Simulation summary

harmonic transition-state theory on rev-vdW-DF2 gives the reaction CoCp(CO)2* + H* → Co(CO)2* + CpH* on Si-terminated CoSi2(111) precovered with 8.1 H per nm² (A = 1.49 nm²) (remark: this method missed its lab check on clean surfaces' barriers; the layer has a lower arrangement that the search missed; the saddle has no imaginary mode on a rigid slab; a lower path, on which other bonds change too, may exist; the barrier may be too low, as DFT didn't follow the whole path; a lower path may have been missed; DFT didn't follow the whole path; may be too fast, as any rise to the separated fragments isn't counted) a log10 k_fwd (s⁻¹ per site, unit coverages) at 200 °C of -11.8, a log10 k_fwd (s⁻¹ per site, unit coverages) at 300 °C of -7.5 and a log10 k_fwd (s⁻¹ per site, unit coverages) at 400 °C of -4.6.

harmonic transition-state theory on r²SCAN+rVV10//rev-vdW-DF2 gives the surface reaction CH3CH2I_ads → CH3CHI_ads + H_ads on Rh(111) with 3.0 × 10¹⁴ cm⁻² of preadsorbed PF3 (A = 1.01 nm²) (remark: the same calculation in rev-vdW-DF2 missed its lab check on clean surfaces' barriers; the barrier may be too high, as the path starts above the reactants' lowest state; only an estimate, as no saddle converged; the slab's lower magnetic state isn't used; may be too fast, as any rise to the separated fragments isn't counted; a reactant or product has no intact minimum; further bonds break past the saddle) a log10(k_f/s⁻¹) at 200 °C of 5.9, a log10(k_f/s⁻¹) at 300 °C of 7.0 and a log10(k_f/s⁻¹) at 400 °C of 7.9.

harmonic transition-state theory on optB88-vdW//rev-vdW-DF2 predicts that the reaction Al(N(CH3)2)(Cp)* → Al(Cp)* + N(CH3)2* on Al-terminated Ni2Al3(10-11) (remark: the same calculation in rev-vdW-DF2 missed its lab check on barriers) has a log10(k_f/s⁻¹) at 200 °C of 6.2, a log10(k_f/s⁻¹) at 300 °C of 7.7, a log10(k_f/s⁻¹) at 400 °C of 8.8 and a log10 of the backward rate constant in site⁻¹ s⁻¹ at 300 °C and unit coverages of 7.1.

harmonic transition-state theory on r²SCAN+rVV10//rev-vdW-DF2 predicts that the bond-breaking step Al(CH3CH(CH2)CH3)Cl2_ads → Al(CH3CH(CH2)CH3)Cl_ads + Cl_ads on the Al/Ru-terminated RuAl(110) slab (remark: the same calculation in rev-vdW-DF2 missed its lab check on barriers; the slab's lower magnetic state isn't used) has a log10(k_f/s⁻¹) at 200 °C of 10.2, a log10(k_f/s⁻¹) at 300 °C of 10.6, a log10(k_f/s⁻¹) at 400 °C of 10.9, a log10 of the backward rate constant in site⁻¹ s⁻¹ at 300 °C and unit coverages of 11.3 and a log₁₀ of the surface reaction probability per collision from the gas phase at 300 °C of 0.0.

harmonic transition-state theory on RPBE//rev-vdW-DF2 predicts that the surface reaction Mo(CH3)Cl3(ads) + H(ads) → MoCl3(ads) + CH4(ads) on Mo(111) (remark: only an estimate, as no saddle converged; further bonds break past the saddle) has a log10 k_fwd (s⁻¹ per site, unit coverages) at 200 °C of 7.4, a log10 k_fwd (s⁻¹ per site, unit coverages) at 300 °C of 8.6, a log10 k_fwd (s⁻¹ per site, unit coverages) at 400 °C of 9.4 and a log10 of the backward rate constant in site⁻¹ s⁻¹ at 300 °C and unit coverages of -0.4.

harmonic transition-state theory on rev-vdW-DF2 gives the loss of one H atom from adsorbed N2H4 to the Ir(111) surface, leaving NH2NH* and H*, at a fluorine precoverage of 7.8 atoms per nm² (A = 1.03 nm²) (remark: this method missed its lab check on clean surfaces' barriers; the barrier may be too high, as the path starts above the reactants' lowest state) a log10(k_f/s⁻¹) at 200 °C of -3.7, a log10(k_f/s⁻¹) at 300 °C of -0.7 and a log10(k_f/s⁻¹) at 400 °C of 1.4.

harmonic transition-state theory on r²SCAN+rVV10//rev-vdW-DF2 gives dissociation of adsorbed CH4 into CH3* and H* on the Al/Ir-terminated (110) surface of IrAl at a CH3 precoverage of 7.8 nm⁻² (A = 1.02 nm²) (remark: the same calculation in rev-vdW-DF2 missed its lab check on clean surfaces' barriers; the barrier may be too high, as the path starts above the reactants' lowest state) a log10(k_f/s⁻¹) at 200 °C of -6.4, a log10(k_f/s⁻¹) at 300 °C of -3.7, a log10(k_f/s⁻¹) at 400 °C of -1.8, a log10 of the backward rate constant in site⁻¹ s⁻¹ at 300 °C and unit coverages of 7.4 and a log10 of the reactive sticking probability at 300 °C, assuming no blocking by the layer of -15.2.

harmonic transition-state theory on rev-vdW-DF2 predicts that the reaction AlH(iPr-amd)* → Al(iPr-amd)* + H* on Al/Cu-terminated θ-CuAl2(101) (iPr-amd: N,N'-diisopropylacetamidinate) (remark: this method missed its lab check on barriers) has a log10(k_f/s⁻¹) at 200 °C of 9.2, a log10(k_f/s⁻¹) at 300 °C of 9.8, a log10(k_f/s⁻¹) at 400 °C of 10.3 and a log10 of the backward rate constant in site⁻¹ s⁻¹ at 300 °C and unit coverages of 9.7.

harmonic transition-state theory on r²SCAN+rVV10//rev-vdW-DF2 predicts that the reaction AlBr3* → AlBr2* + Br* on Al-terminated D023-ZrAl3(110) (remark: the same calculation in rev-vdW-DF2 missed its lab check on barriers) has a log10(k_f/s⁻¹) at 200 °C of 12.1, a log10(k_f/s⁻¹) at 300 °C of 12.2, a log10(k_f/s⁻¹) at 400 °C of 12.2, a log10 of the backward rate constant in site⁻¹ s⁻¹ at 300 °C and unit coverages of 11.0 and a log₁₀ of the surface reaction probability per collision from the gas phase at 300 °C of 0.0.

harmonic transition-state theory on rev-vdW-DF2 gives the reaction Ru(cymene)(tmm)* → Ru(CH2C(CH)CH2)(cymene)* + H* on Ru(0001) precovered with 7.5 CO per nm² (1.59 nm² cell, cymene: p-cymene, tmm: trimethylenemethane) (remark: this method missed its lab check on clean surfaces' barriers; a lower path may have been missed; may be too fast, as any rise to the separated fragments isn't counted) a log10(k_f/s⁻¹) at 200 °C of 10.7, a log10(k_f/s⁻¹) at 300 °C of 11.1 and a log10(k_f/s⁻¹) at 400 °C of 11.4.

harmonic transition-state theory on optB88-vdW//rev-vdW-DF2 gives the reaction ScCp2Cl* → ScCpCl* + (Cp)* on Al/Sc-terminated Al3Sc(111) precovered with 10.3 H per nm² (A = 2.03 nm²) (remark: the same calculation in rev-vdW-DF2 missed its lab check on clean surfaces' barriers; DFT didn't follow the whole path; may be too fast, as any rise to the separated fragments isn't counted) a log10(k_f/s⁻¹) at 200 °C of 2.5, a log10(k_f/s⁻¹) at 300 °C of 4.3 and a log10(k_f/s⁻¹) at 400 °C of 5.5.

harmonic transition-state theory on RPBE//rev-vdW-DF2 gives the elementary step Si3H8* ⟶ SiH3SiH2* + SiH3* on NiSi2(111) (Si termination) precovered with 5.2 CH2CHCH2/nm² (A = 1.15 nm²) (remark: the surface itself rearranges; the layer has a lower arrangement that the search missed; the search may have missed a lower arrangement of the layer; no saddle, and the path may rise further; the reactant is unbound in this method, so this means little) a log10(k_f/s⁻¹) at 200 °C of -18.2, a log10(k_f/s⁻¹) at 300 °C of -12.5 and a log10(k_f/s⁻¹) at 400 °C of -8.4.